Simulation summary

crystal & symmetry & case & theory & remark & result \\
\hline
CuCNS & #186 & Ta atom occupying a Cu lattice site, 1 out of 8 & GGA-PBEsol & doubtful: the moment doesn't fit the electron count, so bands are partly filled on this k-mesh & net spin moment of the cell 1.556 μB; largest spin moment on one atom 0.332 μB \\
Cd2SnSiO6 & #146 & Ga atom occupying a Sn lattice site, 1 out of 4 & r²SCAN & - & net spin moment of the cell 1 μB; largest spin moment on one atom 0.109 μB \\
wolframite-type magnesium wolframate & - & Re atom occupying a Mg lattice site, 1 out of 4 & GGA-PBEsol & - & net spin moment of the cell 1 μB; largest spin moment on one atom 0.561 μB \\
Fr2VOF5 & #107 & N atom occupying an O lattice site, 1 out of 4 & GAM & - & net spin moment of the cell 1 μB \\
Bi4Ta2O11 & #2 & Zr atom occupying a Ta lattice site (site 1 of 2), 1 out of 4 & GGA-PBEsol & - & net spin moment of the cell 1 μB; largest spin moment on one atom 0.161 μB \\
Be2CuGaSe4 & I-42m & Co substituting for Cu, 1 in 4 & MS-PBEl & - & net spin moment of the cell 1.998 μB; largest spin moment on one atom 1.812 μB \\
KNa2P & Pmmn & neutral P interstitial, 32-atom cell & GGA-PBEsol & doubtful: the moment doesn't fit the electron count, so bands are partly filled on this k-mesh & net spin moment of the cell 0.778 μB; largest spin moment on one atom 0.144 μB \\
RaMg2S3 & #71 & Bi atom occupying a S lattice site (6-fold site), 1 out of 27 & r2SCAN+D3(BJ)-ATM & - & net spin moment of the cell 1 μB; largest spin moment on one atom 0.325 μB \\
InAl5Sb6 & #6 & neutral vacant In site, supercell size: 48 atoms & GGA-PBEsol & doubtful & net spin moment of the cell 0.208 μB; largest spin moment on one atom 0.040 μB \\
Li8PtO6 & #148 & N atom occupying an O lattice site, with 16.7% nitrogen & LDA+SOC & doubtful: the moment doesn't fit the electron count, so bands are partly filled on this k-mesh & net spin moment of the cell 0.893 μB; largest spin moment on one atom 0.349 μB; largest orbital moment on one atom, in size 0.083 μB \\
La3ScO6 & #36 & P atom occupying an O lattice site (site 1 of 4), 1 out of 24 & GGA-PBEsol & - & net spin moment of the cell 1 μB; largest spin moment on one atom 0.402 μB \\
rubidium hexafluorobismuthate (RbBiF6) & #148 & neutral vacant F site, supercell size: 24 atoms & TASK & - & net spin moment of the cell 1 μB; largest spin moment on one atom 0.237 μB \\